formula	space group	case	theory	result
La₂Au₂Ga	P4/mbm	gold-197 Mössbauer spectra	DFT-r2SCAN	Au quadrupole splitting 2.71 mm/s; electric field gradient V_zz at Au 25.4 ×10²¹ V/m²; η_Q(Au) 0.13
BaAg₂SiSe₄	I222	-	r²SCAN+rVV10	Ag rms displacement from equilibrium along a, ⟨u_a²⟩^(1/2), at 298 K 0.141 angstrom; root mean square displacement (RMSD) of Ag along the crystallographic b axis at 298 K 0.174 angstrom; square root of the c-axis mean-square displacement (MSD) of Ag at 298 K 0.208 angstrom; Ba rms displacement from equilibrium along a, ⟨u_a²⟩^(1/2), at 298 K 0.129 angstrom; root mean square displacement (RMSD) of Ba along the crystallographic b axis at 298 K 0.117 angstrom; square root of the c-axis mean-square displacement (MSD) of Ba at 298 K 0.107 angstrom
Ti5Co3	P4/mmm	-	DFT-r2SCAN	number of interstitial electrons per formula unit 0.37
LaPt₂B₂C	I4/mmm	-	DFT-r2SCAN	electric field gradient V_zz at B -1.61 ×10²¹ V/m²; unsigned quadrupole coupling constant (QCC) of B 1.58 MHz; highest B NQR frequency 0.792 MHz; electric field gradient V_zz at C -2.32 ×10²¹ V/m²
Ca₂Hf₇O₁₆	R-3	substitutional N impurity at the O site (N_O), Wyckoff position 6c at (0, 0, 0.43), growth conditions giving the defect its lowest formation energy	r²SCAN with HSE06 band edges	E_form at the VBM (q = 0) 2.74 eV; E_form at the VBM (q = -1) 4.21 eV
Y₃Mg₃Pd₂Pt	P-62m	-	DFT-r2SCAN	electric field gradient V_zz at Pt 8.81 ×10²¹ V/m²; η_Q(Pt) 0.00
Sr2GaSbO6	I4/m	Fe on Ga's site, in the growth that favours it most	r²SCAN with HSE06 band edges	formation energy ΔE_f with the Fermi level at the center of the bandgap 0.04 eV
ThIrIn₅	P4/mmm	iridium-193 Mössbauer spectra	DFT-r2SCAN	Ir quadrupole splitting 0.22 mm/s; electric field gradient V_zz at Ir 1.43 ×10²¹ V/m²; η_Q(Ir) 0.00